First-principles data

## α-aluminum oxide in R-3c, copper-on-aluminum substitution (Cu_Al), charge 0, spin 1, about C3 symmetry, nucleus: Al with 6 O at 1.86 to 1.97 Å, 2.64 Å from the atom with the most spin
PBEsol on HSE06 geometries results
remark: the isotropic part lacks core polarization
isotropic component of the aluminum-27 hyperfine interaction: -4.14 MHz
axial hyperfine coupling constant b of ²⁷Al with A∥ = a + 2b: 0.62 MHz

## aluminum nitride, germanium-on-nitrogen substitution (Ge_N), charge +2, spin 3/2, about C3v symmetry, nucleus: Al with 4 N at 1.86 to 1.90 Å, 4.9 Å from the atom with the most spin, mean of 6 alike
HSE06 results
remark: the isotropic part lacks core polarization
isotropic component of the aluminum-27 hyperfine interaction: 2.54 MHz
axial hyperfine coupling constant b of ²⁷Al with A∥ = a + 2b: 0.59 MHz